LDA run on PbCdSn2SeS3 [Cm] finished: hole eff. mass (directional harmonic avg.) = 0.202 m_e
PBEsol run on post-perovskite magnesium metagermanate [Cmcm], biaxially strained by -0.5% in the (001) plane finished: hole eff. mass (directional harmonic avg.) = 1.702 m_e, energy difference ΔE with respect to the unstrained lattice = 0.716 meV per atom, mean in-plane stress σ∥ (positive = tensile) = -2.172 GPa
PBEsol+D3(BJ)+SOC run on Ca2AsI [P3m1], +1.12% shear deformation between [0001] and [1-100] (remark: doubtful) finished: hole eff. mass (directional harmonic avg.) = 0.962 m_e
rev-vdW-DF2 run on xenon (Xe) [Fm-3m] finished: hole eff. mass (directional harmonic avg.) = 1.408 m_e
WC run on KCsTeSe [P3m1] finished: hole eff. mass (directional harmonic avg.) = 1.874 m_e
r2SCAN run on Ag3KCs2O6 [C2/m] (remark: doubtful) finished: hole eff. mass (directional harmonic avg.) = 2.024 m_e
PBEsol run on Sn2MgCaP4 [I-4] finished: hole eff. mass (directional harmonic avg.) = 0.359 m_e
r2SCAN run on BaAgPTe4 [I-4] finished: hole eff. mass (directional harmonic avg.) = 0.429 m_e, median optical transition energy = 3.490 eV